DFT results

At the r2SCAN+rVV10 level, a surface O atom (bonded to Hf, and to Hf of the adsorbate; accepting an H bond from O; level with the adsorbate-free surface's top heavy atom) beside the adsorbed product of the step O-Hf(NMe2)3* + O3 → O-Hf(NMe2)2(NMeCH2-OOOH)* (earlier: Hf(NMe2)4 binds at O-H and loses NMe2 as HNMe2) on HfO2(-111) (monoclinic, hydroxylated, 2.3 terminal OH nm⁻² + 2.3 bridging OH nm⁻²) (adsorbate coverage of 0.76 per nm²) (remark: the product may have lower forms) shows a bond length d(O-Hf) of 2.03 Å, a surface–adsorbate O–Hf bond length of 1.94 Å and a H···acceptor distance of the hydrogen bond accepted from O of 1.90 Å.